formula & symmetry & case & functional & remark & Fermi contact hyperfine coupling of ¹⁰³Rh [MHz] & anisotropic ¹⁰³Rh hyperfine constant b (A∥ = a + 2b) [MHz] \\
\hline
rutile TiO2 & P42/mnm & substitutional Rh impurity at the Ti site (Rh(Ti)), charge +1, spin 1, about Cs symmetry, nucleus: Rh with 6 O at 1.82 to 1.99 Å, part of the defect and with the most spin & DD-PBE0 on HSE06 geometries & transition-metal guests' couplings missed their lab check; the orbital term is left out, and may be large & 33.0 & -9.77 \\